DFT results

LAK on r2SCAN geometries predicts that 3C-SiC (space group F-43m) doped with 1.5×10²¹ cm⁻³ V occupying 3.12% of the Si sites (periodic array of neutral dopants, at the undoped r2SCAN lattice, site symmetry -42m, no spin-orbit coupling) (remark: not checked against measurements; another form is close in energy, and other methods may prefer it) has a calculated mean energy of the lowest majority-spin V d level in the gap (above the valence band edge) of 1.27 eV, a calculated bottom of the lowest majority-spin V d level in the gap (above the valence band edge) of 1.19 eV, a calculated top of the lowest majority-spin V d level in the gap (above the valence band edge) of 1.34 eV, a filling of the lowest majority-spin V d level in the gap of 100 % and a share on V of the lowest majority-spin V d level in the gap of 82 %.